Calculated properties

crystal, space group, system, lab value, theory, result
CoSn-type NiIn, -, -, -, r²SCAN, shear modulus 58 GPa; modulus of elasticity 150 GPa
Ba4Mn2SeS5, #20, -, -, "a learned potential, on a structure that the potential relaxed and DFT didn't", "volume after relaxation with a machine-learning interatomic potential instead of DFT 28.17 Å³/atom; MLIP formation energy (MLIP-relaxed structure, no DFT relaxation) -1.974 eV atom⁻¹; MLP-predicted formation energy with respect to competing phases for a structure relaxed by the MLP only, without DFT 55 meV/atom"
Ag3CuS2, I41/a, -, "Ag3CuS2 (jalpaite, I41/amd): density = 6.78 g/cm³ (X-ray density)", r²SCAN, calculated density 6.49 g/cc; decomposition energy ΔEd (compound minus competing phases) 13 meV/atom; crystal binding energy relative to isolated atoms 3.22 eV atom⁻¹
Gd2Ru3Ir, #194, -, -, r²SCAN, E_form -0.41 eV atom⁻¹
Hf5Zr4C, #194, nonmagnetic calculation, -, r²SCAN, E_form -0.16 eV atom⁻¹
Mg4MnS5, #139, -, -, r²SCAN, largest atomic magnetic moment 4.34 μB; saturation magnetization 0.00 T; magnetic energy difference ΔE = E_other − EFM (lowest-energy other order) -72 meV per magnetic atom
HfNbSnB, #164, -, -, PBE, calculated density 9.43 g/cc; decomposition energy ΔEd (compound minus competing phases) 70 meV/atom; crystal binding energy relative to isolated atoms 6.21 eV atom⁻¹; density of states at the Fermi level 0.45 per eV per atom
distorted perovskite strontium hafnium sulfide, -, "gap: HSE06, wavelength: 450, thickness: 500", -, "an independent-particle absorption spectrum (r2SCAN, shifted to HSE06's gap)", calculated absorption onset relative to the band gap 0.06 eV; index of refraction n for 450 nm light 3.51; Δn(450 nm) 0.103